Relaxed structures from a DFT study of the reaction O-H* + Zn(iPr)2 → O-Zn(iPr)* + C3H8 (first ligand exchange) on hydroxylated wurtzite ZnO(0001), with 5.6 bridging OH per nm²

They can include metastable forms and reference structures, such as a clean host or a free molecule. Learned potentials proposed many of the starting structures, and made any amorphous part.

A slab (C6H26O54Zn49), relaxed in r2SCAN+rVV10 with the first 54 atoms held:
135
Lattice="11.174 0 0 -5.587 9.677 0 0 0 30" pbc="T T F"
H 0.863 1.576 6
H 6.45 1.576 6
H 0.863 4.802 6
H 6.45 4.801 6
H 0.863 8.027 6
H 6.45 8.027 6
O 0.86 1.577 6.964
O 6.447 1.577 6.964
O 3.672 3.197 6.997
O 9.259 3.197 6.997
O 0.86 4.803 6.964
O 6.447 4.803 6.964
O -1.915 6.423 6.997
O 3.672 6.423 6.997
O 0.86 8.028 6.964
O 6.447 8.029 6.964
O -1.915 9.648 6.997
O 3.672 9.649 6.997
Zn 4.475 1.585 7.592
Zn 10.062 1.585 7.592
Zn 1.898 3.19 7.625
Zn 7.486 3.19 7.625
Zn -1.112 4.81 7.592
Zn 4.475 4.81 7.592
Zn -3.689 6.416 7.625
Zn 1.899 6.416 7.625
Zn -1.112 8.036 7.592
Zn 4.475 8.036 7.592
Zn -3.689 9.642 7.625
Zn 1.898 9.642 7.625
O 4.606 1.587 9.586
O 10.193 1.587 9.586
O 1.751 3.179 9.559
O 7.339 3.179 9.559
O -0.981 4.812 9.586
O 4.606 4.812 9.586
O 1.752 6.405 9.559
O 7.339 6.405 9.559
O -0.981 8.038 9.586
O 4.606 8.038 9.586
O -3.836 9.63 9.559
O 1.751 9.63 9.559
Zn 3.638 3.2 10.166
Zn 9.225 3.2 10.166
Zn -1.949 6.425 10.166
Zn 3.638 6.425 10.166
Zn -1.949 9.651 10.166
Zn 3.638 9.651 10.166
Zn 0.864 1.565 10.272
Zn 6.451 1.565 10.272
Zn 0.864 4.791 10.272
Zn 6.451 4.79 10.272
Zn 0.864 8.016 10.272
Zn 6.451 8.016 10.272
O 3.579 3.175 12.133
O 9.169 3.175 12.119
O -1.987 6.399 12.113
O 3.59 6.395 12.139
O -2.01 9.609 12.124
O 3.588 9.628 12.126
O 0.89 1.588 12.231
O 6.469 1.602 12.237
O 0.903 4.804 12.234
O 6.451 4.826 12.239
O 0.896 8.047 12.237
O 6.459 8.05 12.221
Zn 4.537 1.552 12.672
Zn 10.151 1.566 12.681
Zn -1.019 4.785 12.666
Zn 4.535 4.778 12.727
Zn -1.027 8.011 12.69
Zn 4.553 8.015 12.704
Zn 7.378 3.226 12.923
Zn 7.386 6.454 12.906
Zn 1.793 9.669 12.932
Zn 1.784 3.187 12.985
Zn 1.785 6.425 12.951
Zn -3.81 9.651 12.967
O 4.519 1.454 14.588
O 10.096 1.524 14.597
O -1.04 4.708 14.577
O -1.017 7.912 14.612
O 4.511 7.971 14.629
O 4.508 4.699 14.676
O -3.746 6.49 14.889
O 7.377 0.064 14.97
O 1.79 3.195 15.002
O 7.372 3.298 14.961
O 1.78 6.467 14.973
O -3.802 9.655 14.957
Zn 9.3 3.134 15.341
Zn -1.85 6.318 15.347
Zn -1.903 9.52 15.348
Zn 3.72 9.596 15.348
Zn 6.289 1.689 15.414
Zn 3.712 3.053 15.399
Zn 6.319 4.943 15.405
Zn 3.7 6.359 15.364
Zn 0.701 4.819 15.513
Zn 0.731 8.125 15.459
Zn 0.647 1.568 15.6
Zn 6.268 8.043 15.605
O 5.32 6.312 16.66
O 5.272 9.575 16.707
O 5.086 2.547 16.836
O -0.414 3.043 16.762
O -0.445 6.035 16.832
O -0.565 9.193 16.824
H 5.234 0.331 17.3
H -3.126 7.542 17.307
H -0.726 5.316 17.412
H 2.137 8.274 17.411
H 5.363 3.115 17.561
H 5.287 6.305 17.621
H -0.583 2.775 17.67
H 5.178 9.495 17.661
H 2.068 6.562 17.863
H -2.85 5.232 18.092
C 2.13 7.577 18.268
C -2.792 7.41 18.359
Zn -0.806 7.673 18.358
H 3.12 7.693 18.741
C -3.199 6.003 18.793
H -3.34 9.472 18.831
H 6.882 5.878 18.878
H 6.692 0.39 18.963
C 0.98 7.903 19.222
H -4.622 8.301 19.189
C -3.529 8.457 19.192
H -2.788 5.751 19.776
C 1.164 9.32 19.766
H 1.057 7.209 20.07
H -3.217 8.424 20.241
H 2.146 9.461 20.243
H 0.403 9.585 20.504

A slab (C6H26O54Zn49), relaxed in r2SCAN+rVV10 with the first 54 atoms held:
135
Lattice="11.174 0 0 -5.587 9.677 0 0 0 30" pbc="T T F"
H 0.863 1.576 6
H 6.45 1.576 6
H 0.863 4.802 6
H 6.45 4.801 6
H 0.863 8.027 6
H 6.45 8.027 6
O 0.86 1.577 6.964
O 6.447 1.577 6.964
O 3.672 3.197 6.997
O 9.259 3.197 6.997
O 0.86 4.803 6.964
O 6.447 4.803 6.964
O -1.915 6.423 6.997
O 3.672 6.423 6.997
O 0.86 8.028 6.964
O 6.447 8.029 6.964
O -1.915 9.648 6.997
O 3.672 9.649 6.997
Zn 4.475 1.585 7.592
Zn 10.062 1.585 7.592
Zn 1.898 3.19 7.625
Zn 7.486 3.19 7.625
Zn -1.112 4.81 7.592
Zn 4.475 4.81 7.592
Zn -3.689 6.416 7.625
Zn 1.899 6.416 7.625
Zn -1.112 8.036 7.592
Zn 4.475 8.036 7.592
Zn -3.689 9.642 7.625
Zn 1.898 9.642 7.625
O 4.606 1.587 9.586
O 10.193 1.587 9.586
O 1.751 3.179 9.559
O 7.339 3.179 9.559
O -0.981 4.812 9.586
O 4.606 4.812 9.586
O 1.752 6.405 9.559
O 7.339 6.405 9.559
O -0.981 8.038 9.586
O 4.606 8.038 9.586
O -3.836 9.63 9.559
O 1.751 9.63 9.559
Zn 3.638 3.2 10.166
Zn 9.225 3.2 10.166
Zn -1.949 6.425 10.166
Zn 3.638 6.425 10.166
Zn -1.949 9.651 10.166
Zn 3.638 9.651 10.166
Zn 0.864 1.565 10.272
Zn 6.451 1.565 10.272
Zn 0.864 4.791 10.272
Zn 6.451 4.79 10.272
Zn 0.864 8.016 10.272
Zn 6.451 8.016 10.272
O 3.608 3.165 12.123
O 9.19 3.23 12.148
O 3.587 6.388 12.138
O -1.952 6.463 12.138
O -1.983 9.587 12.135
O 3.581 9.657 12.135
O 0.862 1.568 12.211
O 6.488 1.604 12.23
O 0.877 4.769 12.239
O 6.458 4.812 12.23
O 0.908 8.027 12.243
O 6.41 8.039 12.197
Zn 4.562 1.538 12.663
Zn 10.133 1.589 12.704
Zn -1.028 4.844 12.738
Zn 4.544 4.781 12.718
Zn 4.515 8.027 12.709
Zn 7.383 6.46 12.835
Zn -0.974 8.036 12.83
Zn 1.804 3.146 12.91
Zn 7.384 3.218 12.931
Zn 1.778 6.393 12.95
Zn -3.818 9.626 12.887
Zn 1.779 9.655 12.963
O 4.57 1.443 14.578
O 10.091 1.632 14.638
O 4.421 8.003 14.641
O 4.539 4.693 14.669
O -1.046 4.927 14.693
O 7.362 6.54 14.786
O -0.869 8.037 14.795
O -3.866 9.597 14.839
O 1.859 3.043 14.903
O 1.788 6.251 14.938
O 7.368 0.098 14.959
O 7.398 3.329 14.985
Zn -1.841 3.267 15.341
Zn 3.693 6.34 15.348
Zn -1.971 9.586 15.319
Zn 6.324 1.69 15.43
Zn 3.759 3.041 15.357
Zn 0.78 4.634 15.395
Zn 6.348 4.977 15.358
Zn -1.943 6.512 15.402
Zn 3.688 9.67 15.351
Zn 0.69 1.508 15.546
Zn 6.218 8.048 15.522
Zn 0.861 8.022 15.739
O 5.349 6.334 16.649
O -0.221 3.298 16.674
O 5.291 9.651 16.675
O 5.08 2.52 16.851
O 3.697 0.09 17.26
O -2.075 6.81 17.338
H 2.801 7.94 17.3
H 4.178 0.91 17.465
H 5.378 3.133 17.529
C 1.723 7.922 17.549
H -0.243 3.394 17.631
H 5.303 6.35 17.609
H 5.207 9.651 17.633
H 1.773 5.739 17.686
H -2.186 6.009 17.857
H 7.286 0.392 17.976
C 1.458 6.607 18.28
H 0.393 6.477 18.497
Zn -1.931 8.38 18.538
C 1.472 9.115 18.466
H 0.424 9.171 18.784
H 1.993 6.55 19.241
H 2.072 9.063 19.388
H -3.975 6.946 20.286
H -1.49 6.012 20.495
C -2.13 8.1 20.467
H -4.246 8.675 20.497
H -0.195 7.151 20.847
C -3.603 7.842 20.794
C -1.26 6.961 20.994
H -1.827 9.023 20.976
H -3.754 7.679 21.87
H -1.423 6.798 22.068

A slab (C6H26O54Zn49), relaxed in r2SCAN+rVV10 with the first 54 atoms held:
135
Lattice="11.174 0 0 -5.587 9.677 0 0 0 30" pbc="T T F"
H 0.863 1.576 6
H 6.45 1.576 6
H 0.863 4.802 6
H 6.45 4.801 6
H 0.863 8.027 6
H 6.45 8.027 6
O 0.86 1.577 6.964
O 6.447 1.577 6.964
O 3.672 3.197 6.997
O 9.259 3.197 6.997
O 0.86 4.803 6.964
O 6.447 4.803 6.964
O -1.915 6.423 6.997
O 3.672 6.423 6.997
O 0.86 8.028 6.964
O 6.447 8.029 6.964
O -1.915 9.648 6.997
O 3.672 9.649 6.997
Zn 4.475 1.585 7.592
Zn 10.062 1.585 7.592
Zn 1.898 3.19 7.625
Zn 7.486 3.19 7.625
Zn -1.112 4.81 7.592
Zn 4.475 4.81 7.592
Zn -3.689 6.416 7.625
Zn 1.899 6.416 7.625
Zn -1.112 8.036 7.592
Zn 4.475 8.036 7.592
Zn -3.689 9.642 7.625
Zn 1.898 9.642 7.625
O 4.606 1.587 9.586
O 10.193 1.587 9.586
O 1.751 3.179 9.559
O 7.339 3.179 9.559
O -0.981 4.812 9.586
O 4.606 4.812 9.586
O 1.752 6.405 9.559
O 7.339 6.405 9.559
O -0.981 8.038 9.586
O 4.606 8.038 9.586
O -3.836 9.63 9.559
O 1.751 9.63 9.559
Zn 3.638 3.2 10.166
Zn 9.225 3.2 10.166
Zn -1.949 6.425 10.166
Zn 3.638 6.425 10.166
Zn -1.949 9.651 10.166
Zn 3.638 9.651 10.166
Zn 0.864 1.565 10.272
Zn 6.451 1.565 10.272
Zn 0.864 4.791 10.272
Zn 6.451 4.79 10.272
Zn 0.864 8.016 10.272
Zn 6.451 8.016 10.272
O 3.601 3.155 12.146
O 9.194 3.221 12.124
O 3.581 6.405 12.134
O -1.983 6.475 12.136
O -1.954 9.598 12.136
O 3.586 9.673 12.138
O 0.87 1.564 12.229
O 6.466 1.606 12.239
O 0.898 4.771 12.23
O 6.45 4.809 12.212
O 0.908 8.028 12.243
O 6.411 8.012 12.197
Zn 4.558 1.541 12.732
Zn 10.129 1.605 12.717
Zn -1.026 4.848 12.668
Zn 4.546 4.795 12.703
Zn 4.515 8.036 12.709
Zn -0.974 8.026 12.829
Zn -3.793 9.592 12.833
Zn 1.797 3.158 12.93
Zn 7.39 3.23 12.912
Zn 7.359 6.427 12.89
Zn 1.778 6.398 12.958
Zn 1.777 9.66 12.954
O 4.505 4.745 14.637
O -1.019 4.938 14.584
O 4.422 8.055 14.642
O 4.54 1.453 14.683
O 10.122 1.689 14.668
O 7.314 6.46 14.844
O -0.87 8.022 14.793
O -3.818 9.517 14.784
O 7.372 0.127 14.945
O 7.442 3.337 14.907
O 1.81 3.049 14.985
O 1.781 6.278 14.951
Zn 9.279 0.04 15.35
Zn 3.745 3.111 15.342
Zn 3.687 6.385 15.347
Zn -1.968 6.475 15.331
Zn 0.756 1.404 15.356
Zn 6.362 1.743 15.394
Zn -1.83 3.34 15.362
Zn 0.738 4.688 15.428
Zn -1.946 9.549 15.395
Zn 6.276 4.873 15.543
Zn 6.218 8.01 15.519
Zn 0.859 8.029 15.739
O 10.931 0.055 16.65
O 5.357 3.068 16.677
O 5.288 6.4 16.671
O -0.503 3.855 16.856
O -1.835 6.303 17.273
H 2.812 8.155 17.27
O -2.078 9.252 17.326
H -0.192 3.229 17.517
H -1.369 5.47 17.464
C 1.741 8.088 17.541
H 10.887 0.042 17.61
H 5.319 2.951 17.631
H 5.192 6.385 17.627
H 7.221 0.578 17.805
H 1.884 5.925 17.827
H 3.395 0.37 17.852
C 1.586 6.823 18.38
C 1.416 9.334 18.361
Zn -1.836 7.699 18.537
H 0.356 9.372 18.633
H 0.548 6.664 18.693
H 2.187 6.859 19.302
H 1.991 9.377 19.299
H 2.555 0.297 20.168
H 4.306 0.512 20.297
C -1.918 8.107 20.454
C -2.131 9.607 20.671
H -2.807 7.584 20.829
H 0.212 8.095 20.928
H -0.571 6.538 21.172
C -0.715 7.618 21.26
H 3.354 0.175 21.736
H -0.831 7.851 22.327

A slab (C6H26O54Zn49), relaxed in r2SCAN+rVV10 with the first 54 atoms held:
135
Lattice="11.174 0 0 -5.587 9.677 0 0 0 30" pbc="T T F"
H 0.863 1.576 6
H 6.45 1.576 6
H 0.863 4.802 6
H 6.45 4.802 6
H 0.863 8.027 6
H 6.45 8.027 6
O 0.86 1.577 6.964
O 6.447 1.577 6.964
O 3.672 3.197 6.997
O 9.259 3.197 6.997
O 0.86 4.803 6.964
O 6.447 4.803 6.964
O -1.915 6.423 6.997
O 3.672 6.423 6.997
O 0.86 8.028 6.964
O 6.447 8.029 6.964
O -1.915 9.648 6.997
O 3.672 9.648 6.997
Zn 4.475 1.585 7.592
Zn 10.062 1.585 7.592
Zn 1.898 3.19 7.626
Zn 7.486 3.19 7.626
Zn -1.112 4.81 7.592
Zn 4.475 4.81 7.592
Zn -3.688 6.416 7.626
Zn 1.898 6.416 7.626
Zn -1.112 8.036 7.592
Zn 4.475 8.036 7.592
Zn -3.688 9.642 7.626
Zn 1.898 9.642 7.626
O 4.606 1.587 9.586
O 10.193 1.587 9.586
O 1.752 3.179 9.559
O 7.339 3.179 9.559
O -0.981 4.812 9.586
O 4.606 4.812 9.586
O 1.752 6.405 9.559
O 7.339 6.405 9.559
O -0.981 8.038 9.586
O 4.606 8.038 9.586
O -3.836 9.63 9.559
O 1.752 9.63 9.559
Zn 3.638 3.2 10.166
Zn 9.225 3.2 10.166
Zn -1.949 6.425 10.166
Zn 3.638 6.425 10.166
Zn -1.949 9.651 10.166
Zn 3.638 9.651 10.166
Zn 0.864 1.565 10.272
Zn 6.451 1.565 10.272
Zn 0.864 4.791 10.272
Zn 6.451 4.79 10.272
Zn 0.864 8.016 10.272
Zn 6.451 8.016 10.272
O 3.612 3.166 12.124
O 9.199 3.219 12.124
O 3.572 6.407 12.134
O -1.985 6.463 12.141
O -1.986 9.599 12.141
O 3.572 9.656 12.134
O 0.874 1.558 12.215
O 6.483 1.596 12.232
O 0.896 4.78 12.232
O 6.462 4.817 12.215
O 0.893 8.027 12.248
O 6.429 8.026 12.213
Zn 4.562 1.542 12.683
Zn 10.139 1.586 12.685
Zn -1.025 4.843 12.684
Zn 4.552 4.799 12.686
Zn 4.526 8.032 12.697
Zn -0.997 8.031 12.821
Zn 1.804 3.15 12.903
Zn 7.391 3.226 12.905
Zn 7.363 6.434 12.915
Zn -3.811 9.618 12.916
Zn 1.772 6.404 12.963
Zn 1.772 9.65 12.964
O 4.57 1.477 14.612
O 10.104 1.625 14.615
O 4.518 4.757 14.616
O -1.016 4.904 14.613
O 4.428 8.03 14.627
O -0.919 8.029 14.782
O 1.857 3.067 14.901
O 7.443 3.313 14.903
O 7.328 6.462 14.886
O -3.848 9.596 14.886
O 7.346 0.065 14.984
O 1.76 6.315 14.983
Zn 9.279 0.013 15.332
Zn 3.762 3.106 15.303
Zn -1.825 3.276 15.304
Zn 3.694 6.369 15.331
Zn 6.345 1.721 15.401
Zn 0.761 4.658 15.4
Zn -1.96 6.45 15.369
Zn -1.961 9.607 15.368
Zn 0.682 1.525 15.543
Zn 6.271 4.857 15.543
Zn 6.206 8.029 15.547
Zn 0.809 8.028 15.707
O 5.368 3.096 16.649
O -0.216 3.281 16.647
O 5.285 6.391 16.677
O 5.283 9.667 16.678
H 2.601 8.029 16.853
O -1.351 6.414 17.218
O -1.349 9.64 17.217
H 10.741 0.013 17.63
H 5.266 2.906 17.586
H -0.315 3.469 17.585
H 5.155 6.368 17.629
C 1.776 8.025 17.596
H 7.529 0.517 17.788
H 1.956 5.857 17.773
H 3.697 0.414 17.87
H -1.904 5.975 17.87
Zn -0.542 8.027 18.097
C 2.036 6.749 18.404
C 2.033 9.298 18.411
H 3.046 6.759 18.841
H 3.046 9.291 18.841
H 1.334 6.623 19.231
H 1.336 9.412 19.245
H -2.644 6.741 19.945
H -2.604 9.364 19.961
C -0.886 8.025 20.069
H -1.145 5.857 20.246
H 4.509 0.522 20.268
C -1.682 6.784 20.472
C -1.643 9.286 20.486
H 0.061 8.007 20.624
H -1.92 6.766 21.546
H -1.878 9.3 21.56

A slab (C3H18O54Zn49), relaxed in r2SCAN+rVV10 with the first 54 atoms held:
124
Lattice="11.174 0 0 -5.587 9.677 0 0 0 30" pbc="T T F"
H 0.863 1.576 6
H 6.45 1.576 6
H 0.863 4.802 6
H 6.45 4.801 6
H 0.863 8.027 6
H 6.45 8.027 6
O 0.86 1.577 6.964
O 6.447 1.577 6.964
O 3.672 3.197 6.997
O 9.259 3.197 6.997
O 0.86 4.803 6.964
O 6.447 4.803 6.964
O -1.915 6.423 6.997
O 3.672 6.423 6.997
O 0.86 8.028 6.964
O 6.447 8.029 6.964
O -1.915 9.648 6.997
O 3.672 9.649 6.997
Zn 4.475 1.585 7.592
Zn 10.062 1.585 7.592
Zn 1.898 3.19 7.625
Zn 7.486 3.19 7.625
Zn -1.112 4.81 7.592
Zn 4.475 4.81 7.592
Zn -3.689 6.416 7.625
Zn 1.899 6.416 7.625
Zn -1.112 8.036 7.592
Zn 4.475 8.036 7.592
Zn -3.689 9.642 7.625
Zn 1.898 9.642 7.625
O 4.606 1.587 9.586
O 10.193 1.587 9.586
O 1.751 3.179 9.559
O 7.339 3.179 9.559
O -0.981 4.812 9.586
O 4.606 4.812 9.586
O 1.752 6.405 9.559
O 7.339 6.405 9.559
O -0.981 8.038 9.586
O 4.606 8.038 9.586
O -3.836 9.63 9.559
O 1.751 9.63 9.559
Zn 3.638 3.2 10.166
Zn 9.225 3.2 10.166
Zn -1.949 6.425 10.166
Zn 3.638 6.425 10.166
Zn -1.949 9.651 10.166
Zn 3.638 9.651 10.166
Zn 0.864 1.565 10.272
Zn 6.451 1.565 10.272
Zn 0.864 4.791 10.272
Zn 6.451 4.79 10.272
Zn 0.864 8.016 10.272
Zn 6.451 8.016 10.272
O 3.6 3.19 12.119
O 9.175 3.214 12.143
O -2.02 6.408 12.117
O 3.559 6.418 12.143
O -1.992 9.633 12.125
O 3.613 9.657 12.122
O 0.892 1.554 12.222
O 6.483 1.595 12.216
O 6.455 4.784 12.228
O 0.9 8.032 12.237
O 6.459 8.027 12.223
O 0.876 4.802 12.257
Zn 4.571 1.573 12.669
Zn 10.153 1.601 12.687
Zn -1.048 4.827 12.733
Zn 4.549 4.811 12.699
Zn -1.032 8.008 12.664
Zn 4.55 8.028 12.692
Zn 1.799 3.161 12.902
Zn 7.346 6.406 12.933
Zn 1.804 9.671 12.91
Zn 7.369 3.192 12.988
Zn 1.766 6.42 12.982
Zn -3.795 9.62 12.957
O 4.559 1.554 14.588
O 10.163 1.639 14.616
O 4.474 4.806 14.627
O -1.026 7.939 14.579
O 4.494 8.027 14.619
O -1.056 4.888 14.682
O 7.455 0.044 14.892
O 1.838 3.118 14.901
O 7.291 6.399 14.905
O 7.393 3.201 14.992
O -3.746 9.598 14.953
O 1.714 6.421 15.081
Zn 9.342 0.012 15.302
Zn 3.738 3.146 15.316
Zn -1.864 3.23 15.339
Zn -1.808 9.594 15.274
Zn 0.742 4.685 15.416
Zn 3.685 6.423 15.358
Zn -1.992 6.458 15.388
Zn 0.732 8.169 15.451
Zn 0.726 1.538 15.56
Zn 6.252 1.534 15.637
Zn 6.231 4.793 15.568
Zn 6.251 8.011 15.567
O 5.275 3.14 16.699
O -0.22 3.281 16.681
O 5.257 6.408 16.715
O -0.209 9.494 16.652
O 5.313 9.662 16.669
O -1.565 6.887 17.274
H 10.811 0.003 17.626
H 5.13 3.093 17.648
H -0.274 3.362 17.637
H 5.149 6.423 17.67
H 1.897 1.053 17.907
H -2.072 6.367 17.904
Zn -1.364 8.795 17.934
H -4.286 8.179 18.47
H 3.158 1.844 18.85
C 2.375 1.082 18.895
C -2.661 9.385 19.288
C -3.798 8.373 19.432
H 1.61 1.436 19.604
H -3.446 7.411 19.813
H -4.576 8.73 20.123
H -2.163 9.486 20.259

A slab (C3H18O54Zn49), relaxed in r2SCAN+rVV10 with the first 54 atoms held:
124
Lattice="11.174 0 0 -5.587 9.677 0 0 0 30" pbc="T T F"
H 0.863 1.576 6
H 6.45 1.576 6
H 0.863 4.802 6
H 6.45 4.801 6
H 0.863 8.027 6
H 6.45 8.027 6
O 0.86 1.577 6.964
O 6.447 1.577 6.964
O 3.672 3.197 6.997
O 9.259 3.197 6.997
O 0.86 4.803 6.964
O 6.447 4.803 6.964
O -1.915 6.423 6.997
O 3.672 6.423 6.997
O 0.86 8.028 6.964
O 6.447 8.029 6.964
O -1.915 9.648 6.997
O 3.672 9.649 6.997
Zn 4.475 1.585 7.592
Zn 10.062 1.585 7.592
Zn 1.898 3.19 7.625
Zn 7.486 3.19 7.625
Zn -1.112 4.81 7.592
Zn 4.475 4.81 7.592
Zn -3.689 6.416 7.625
Zn 1.899 6.416 7.625
Zn -1.112 8.036 7.592
Zn 4.475 8.036 7.592
Zn -3.689 9.642 7.625
Zn 1.898 9.642 7.625
O 4.606 1.587 9.586
O 10.193 1.587 9.586
O 1.751 3.179 9.559
O 7.339 3.179 9.559
O -0.981 4.812 9.586
O 4.606 4.812 9.586
O 1.752 6.405 9.559
O 7.339 6.405 9.559
O -0.981 8.038 9.586
O 4.606 8.038 9.586
O -3.836 9.63 9.559
O 1.751 9.63 9.559
Zn 3.638 3.2 10.166
Zn 9.225 3.2 10.166
Zn -1.949 6.425 10.166
Zn 3.638 6.425 10.166
Zn -1.949 9.651 10.166
Zn 3.638 9.651 10.166
Zn 0.864 1.565 10.272
Zn 6.451 1.565 10.272
Zn 0.864 4.791 10.272
Zn 6.451 4.79 10.272
Zn 0.864 8.016 10.272
Zn 6.451 8.016 10.272
O 3.6 3.19 12.121
O 9.173 3.21 12.139
O -2.02 6.409 12.116
O 3.56 6.419 12.143
O -1.994 9.636 12.122
O 3.61 9.656 12.123
O 0.892 1.554 12.223
O 6.481 1.595 12.218
O 6.456 4.788 12.229
O 0.899 8.033 12.237
O 6.46 8.027 12.225
O 0.88 4.802 12.254
Zn 4.569 1.571 12.673
Zn 10.152 1.599 12.685
Zn -1.046 4.824 12.721
Zn 4.549 4.811 12.698
Zn -1.034 8.012 12.663
Zn 4.551 8.029 12.692
Zn 1.797 3.162 12.907
Zn 7.35 6.407 12.938
Zn 1.802 9.67 12.914
Zn 7.368 3.193 12.985
Zn 1.765 6.42 12.981
Zn -3.791 9.62 12.958
O 4.554 1.551 14.591
O 10.16 1.637 14.614
O 4.478 4.81 14.628
O -1.033 7.948 14.575
O 4.495 8.03 14.62
O -1.052 4.874 14.663
O 7.447 0.043 14.901
O 1.832 3.122 14.91
O 7.304 6.402 14.915
O 7.391 3.203 14.989
O -3.745 9.598 14.954
O 1.715 6.423 15.077
Zn 9.337 0.013 15.305
Zn 3.739 3.149 15.308
Zn 9.308 3.229 15.334
Zn -1.813 9.593 15.305
Zn 0.735 4.695 15.425
Zn -1.976 6.448 15.379
Zn 3.684 6.426 15.357
Zn 0.719 8.164 15.451
Zn 0.724 1.534 15.551
Zn 6.25 1.541 15.632
Zn 6.234 4.797 15.571
Zn 6.252 8.014 15.566
O 5.275 3.142 16.698
O -0.237 3.298 16.688
O 5.26 6.417 16.713
O -0.234 9.502 16.657
O 5.313 9.674 16.668
O -1.315 6.798 17.209
H 10.823 0.007 17.626
H 5.134 3.085 17.647
H -0.303 3.36 17.645
H 5.151 6.425 17.668
H -1.58 6.148 17.865
Zn -1.152 8.671 18.035
H -4.101 8.552 18.639
H 1.953 0.567 18.803
C -3.623 9.275 19.312
C -2.205 8.826 19.679
H -2.721 6.72 19.861
H -4.265 9.358 20.202
H -1.759 9.593 20.321
C -2.26 7.515 20.459
H -1.27 7.165 20.762
H -2.868 7.611 21.37

A slab (C3H18O54Zn49), relaxed in r2SCAN+rVV10 with the first 54 atoms held:
124
Lattice="11.174 0 0 -5.587 9.677 0 0 0 30" pbc="T T F"
H 0.863 1.576 6
H 6.45 1.576 6
H 0.863 4.802 6
H 6.45 4.802 6
H 0.863 8.027 6
H 6.45 8.027 6
O 0.86 1.577 6.964
O 6.447 1.577 6.964
O 3.672 3.197 6.997
O 9.259 3.197 6.997
O 0.86 4.803 6.964
O 6.447 4.803 6.964
O -1.915 6.423 6.997
O 3.672 6.423 6.997
O 0.86 8.028 6.964
O 6.447 8.029 6.964
O -1.915 9.648 6.997
O 3.672 9.648 6.997
Zn 4.475 1.585 7.592
Zn 10.062 1.585 7.592
Zn 1.898 3.19 7.626
Zn 7.486 3.19 7.626
Zn -1.112 4.81 7.592
Zn 4.475 4.81 7.592
Zn -3.688 6.416 7.626
Zn 1.898 6.416 7.626
Zn -1.112 8.036 7.592
Zn 4.475 8.036 7.592
Zn -3.688 9.642 7.626
Zn 1.898 9.642 7.626
O 4.606 1.587 9.586
O 10.193 1.587 9.586
O 1.752 3.179 9.559
O 7.339 3.179 9.559
O -0.981 4.812 9.586
O 4.606 4.812 9.586
O 1.752 6.405 9.559
O 7.339 6.405 9.559
O -0.981 8.038 9.586
O 4.606 8.038 9.586
O -3.836 9.63 9.559
O 1.752 9.63 9.559
Zn 3.638 3.2 10.166
Zn 9.225 3.2 10.166
Zn -1.949 6.425 10.166
Zn 3.638 6.425 10.166
Zn -1.949 9.651 10.166
Zn 3.638 9.651 10.166
Zn 0.864 1.565 10.272
Zn 6.451 1.565 10.272
Zn 0.864 4.791 10.272
Zn 6.451 4.79 10.272
Zn 0.864 8.016 10.272
Zn 6.451 8.016 10.272
O 3.559 3.192 12.143
O 9.154 3.182 12.116
O -1.992 6.408 12.125
O 3.613 6.432 12.122
O -1.987 9.641 12.118
O 3.589 9.665 12.142
O 6.454 1.558 12.227
O 0.901 4.806 12.236
O 6.459 4.802 12.222
O 0.897 8.046 12.216
O 6.479 8.004 12.222
O 0.876 1.576 12.257
Zn 4.548 1.585 12.699
Zn 10.126 1.602 12.733
Zn -1.031 4.783 12.664
Zn 4.55 4.802 12.692
Zn -1.015 8.024 12.669
Zn 4.566 8.052 12.687
Zn 7.346 3.179 12.931
Zn 1.805 6.445 12.911
Zn -3.788 9.612 12.902
Zn 1.766 3.194 12.982
Zn 7.38 6.394 12.956
Zn 1.783 9.644 12.988
O 4.474 1.58 14.627
O -1.024 4.712 14.578
O 4.495 4.803 14.62
O -1.027 8.005 14.588
O 4.577 8.093 14.616
O 10.119 1.664 14.681
O 7.29 3.172 14.903
O 1.868 6.497 14.894
O -3.75 9.568 14.902
O 7.429 6.372 14.953
O 1.808 9.653 14.992
O 1.715 3.195 15.082
Zn 9.311 0.007 15.341
Zn -1.807 6.367 15.274
Zn 3.756 6.466 15.303
Zn -1.848 9.596 15.315
Zn 0.743 1.459 15.417
Zn 3.686 3.198 15.359
Zn 9.182 3.233 15.386
Zn 0.732 4.944 15.451
Zn 6.232 1.566 15.566
Zn 6.253 4.784 15.566
Zn 0.665 7.986 15.637
Zn 6.314 7.987 15.559
O 10.951 0.063 16.682
O 5.259 3.184 16.715
O -0.213 6.267 16.653
O 5.315 6.44 16.67
O -0.311 9.591 16.698
O -1.59 3.667 17.275
H 10.892 0.151 17.638
H 5.224 6.464 17.627
H -0.455 9.542 17.647
H 5.149 3.199 17.669
H 9.054 3.162 17.899
Zn -1.366 5.571 17.94
H -3.702 7.505 17.966
H 6.887 4.957 18.523
C -3.2 7.531 18.941
H -2.416 8.291 18.878
C -2.643 6.154 19.315
C 7.396 5.143 19.476
H -3.946 7.883 19.67
H 7.754 4.176 19.843
H 6.634 5.496 20.187
H -2.127 6.248 20.277
